Computed values

1. LiAgHgI$_4$ (P222): TASK calculated E$_g$,dir^TASK − E$_g$,fund^TASK 0.07 eV